HSE06 run on wurtzite GaN [P63mc], As on N's site next to Be on Ga's site, charge 0, spin 1/2, about Cs symmetry, nucleus: N with 1 Be at 1.73 Å and 3 Ga at 1.94 to 1.98 Å, 3.02 Å from the atom with the most spin finished: smallest-magnitude principal value of the ¹⁴N hyperfine tensor = 7.01 MHz, intermediate-magnitude principal value of the ¹⁴N hyperfine tensor = 7.18 MHz, largest-magnitude principal value of the ¹⁴N hyperfine tensor = 18.2 MHz, core contribution to A_iso(¹⁴N) = -3.57 MHz
HSE06 run on wurtzite AlN, nearest-neighbor Mg_Al–Ti_Al pair, charge +1, spin 1/2, about Cs symmetry, nucleus: N with 4 Al at 1.89 to 1.90 Å, 2.91 Å from the atom with the most spin finished: smallest-magnitude principal value of the ¹⁴N hyperfine tensor = -0.74 MHz, intermediate-magnitude principal value of the ¹⁴N hyperfine tensor = -0.78 MHz, largest-magnitude principal value of the ¹⁴N hyperfine tensor = 9.44 MHz, core contribution to A_iso(¹⁴N) = -3.28 MHz
HSE06 run on β-Si3N4, point defect Hg_Si, charge -1, spin 1/2, about Cs symmetry, nucleus: N with 2 Si at 1.66 Å and 1 Hg at 2.07 Å, 3.19 Å from the atom with the most spin finished: smallest-magnitude principal value of the ¹⁴N hyperfine tensor = 8.61 MHz, intermediate-magnitude principal value of the ¹⁴N hyperfine tensor = 8.76 MHz, largest-magnitude principal value of the ¹⁴N hyperfine tensor = 24.3 MHz, core contribution to A_iso(¹⁴N) = -4.88 MHz
HSE06 run on hexagonal BN, nearest-neighbor C_B–V_B pair, at the measured lattice, charge -1, spin 1/2, about Cs symmetry, nucleus: N with 2 B at 1.38 to 1.40 Å, 2.52 Å from the atom with the most spin finished: smallest-magnitude principal value of the ¹⁴N hyperfine tensor = 74.5 MHz, intermediate-magnitude principal value of the ¹⁴N hyperfine tensor = 77.5 MHz, largest-magnitude principal value of the ¹⁴N hyperfine tensor = 140 MHz, core contribution to A_iso(¹⁴N) = -20.8 MHz
HSE06 run on monoclinic ZrO2 [P2_1/c], nearest-neighbor La_Zr–N_O pair, charge +1, spin 1/2, on the O site with 3 Zr at a mean 2.09 Å, about C1 symmetry, nucleus: N with 1 O at 1.38 Å, 2 Zr at 2.18 to 2.31 Å and 1 La at 2.94 Å, part of the defect and with the most spin finished: smallest-magnitude principal value of the ¹⁴N hyperfine tensor = -6.71 MHz, intermediate-magnitude principal value of the ¹⁴N hyperfine tensor = -9.56 MHz, largest-magnitude principal value of the ¹⁴N hyperfine tensor = 111 MHz, core contribution to A_iso(¹⁴N) = -39.8 MHz
HSE06 run on alpha-Al2O3 [R-3c], Mg on Al's site next to N on O's site, charge +3, spin 1/2, about C1 symmetry, nucleus: N with 2 O at 1.34 to 1.35 Å and 1 Mg at 2.11 Å, part of the defect and with the most spin finished: smallest-magnitude principal value of the ¹⁴N hyperfine tensor = -0.38 MHz, intermediate-magnitude principal value of the ¹⁴N hyperfine tensor = 1.24 MHz, largest-magnitude principal value of the ¹⁴N hyperfine tensor = 122 MHz, core contribution to A_iso(¹⁴N) = -40.0 MHz